DFT results

formula  space group  case  theory  theoretical E_gap [eV]  experimental value
mercury(0001) slab  P63/mmc  film 13.3 angstroms in thickness  HISS  0.00  bulk Hg (solid, R-3m): band gap 0 eV (a metal, no gap)
Yb2AgAuIn4  Amm2  -  PBEsol  0.00  -
ScPtNiSn(1 1 0) slab  F-43m  film 4.5 angstroms in thickness  r2SCAN  0.00  -
Sr2Pd2Si3Ge3  C2  -  HSE06  0.00  -
ScZrTi2P2  I4mm  (100) surface, 3.7 Å film  HSE06  0.00  -
Ca2CdSb2  Cmc21  -  r2SCAN  0.80  -
magnesium selenide  P3121  -  HSE06  2.64  MgSe (zinc blende, F-43m): band gap 4.05 eV (300 K)
AlPSiS  P3m1  sheet, 2 layers  HSE06+D3  1.65  -